Calculated properties

PET-MAD-S 1.6 (machine-learned potential) predicts that an atomically thin sheet of TiSnSe₄ (strained -1.6% along both in-plane axes) has an energy difference ΔE with respect to the unstrained lattice of 4.910 meV per atom and an average in-plane stress σ_2D (+ tensile, − compressive) of -1.261 N/m.
PBE predicts that Cu₄InGa₃O₈ in P-3m1, no. 164 ((0001)-plane biaxial strain: -1.5%) has an energy difference ΔE with respect to the unstrained lattice of 4.280 meV per atom and a direction-averaged in-plane stress σ_ip (positive for tension) of -3.587 GPa.
LDA predicts that WMoSe₄ in P-6m2, no. 187 (under biaxial strain of +2.4% in the (0001) plane, other dimensions fixed) has an energy difference ΔE with respect to the unstrained lattice of 16.39 meV per atom and a direction-averaged in-plane stress σ_ip (positive for tension) of 5.299 GPa.
PBEsol predicts that LuVHg in Fmm2, no. 42 (under biaxial strain of -3% in the (010) plane, other dimensions fixed) (remark: doubtful) has an energy difference ΔE with respect to the unstrained lattice of 28.04 meV per atom.
CHGNet 0.3.0 (machine-learned potential) gives CuAg₇O₄ in R-3m, no. 166 ((10-10)-plane biaxial strain: -2%) an energy difference ΔE with respect to the unstrained lattice of 0.673 meV per atom and a direction-averaged in-plane stress σ_ip (positive for tension) of -0.257 GPa.
PET-OMat-S (machine-learned potential) predicts that Mn3SnC in Pm-3m (+2% biaxial strain in the (001) plane, other dimensions held) has an energy difference ΔE with respect to the unstrained lattice of 7.245 meV per atom and a direction-averaged in-plane stress σ_ip (positive for tension) of 3.991 GPa.
SevenNet-0 (machine-learned potential) predicts that MgHf₂O₅ in Cmcm, no. 63 ((010)-plane biaxial strain: +1%) has an energy difference ΔE with respect to the unstrained lattice of 2.025 meV per atom and a direction-averaged in-plane stress σ_ip (positive for tension) of 2.388 GPa.
PBEsol+D3(BJ) predicts that RbBr (rubidium bromide) in Pm-3m, no. 221 (under biaxial strain of +2% in the (001) plane, other dimensions fixed) has an energy difference ΔE with respect to the unstrained lattice of 3.722 meV per atom and a direction-averaged in-plane stress σ_ip (positive for tension) of 0.954 GPa.